According to optB88-vdW//rev-vdW-DF2, the reaction Mo(PhEt)2* + O* → Mo(cyclo[C(CHCH3)CHCHCHCHCH])(PhEt)* + OH* on Mo(321) (PhEt: ethylbenzene) (remark: the same calculation in rev-vdW-DF2 missed its lab check; the barrier may be too low, as DFT didn't follow the whole path) has a reaction barrier referenced to the separately adsorbed reactants of 1.40 eV. According to r2SCAN, a Ga atom (neighbours O at 1.84, 1.88 and 1.88 Å; H at 1.58 Å; nearest metal Zn at 2.91 Å; 1.58 Å from the defect) at an O vacancy holding two H (charge 0; as two H on metals; the missing O was bonded to 1 In and 2 Ga; nearest metals Ga at 1.6 Å, In at 2.2 Å, Ga at 2.5 Å, Zn at 2.9 Å and Ga at 3.6 Å) in underdense amorphous InGaZnO₄ of density 5.53 g/cm³ (remark: not checked against measurements; a learned potential made the glass; with the core hole its sign may differ) has an initial-state chemical shift of the Ga 1s binding energy from its mean in the defect-free film of 0.13 eV and an initial-state contribution to the Ga 1s binding energy shift, referenced to the same atom with no defect present of 0.27 eV. According to RPBE//rev-vdW-DF2, CH₂C(CH₂)CH₂O* → TMM* + O* on the Ru(101̄1) surface (tmm: trimethylenemethane) (remark: not checked against measurements) has a reaction energy relative to isolated adsorbed species, without coadsorbate interactions of -1.11 eV. At the RPBE//rev-vdW-DF2 level, Ta(NH3)I5 adsorbed on N-terminated ε-TaN(10-11) (remark: the same calculation in rev-vdW-DF2 missed its lab check; some starts fell apart, so it may be short-lived) shows a formation energy referenced to solid Ta and gas-phase HI, NH₃ and H₂ of -5.40 eV.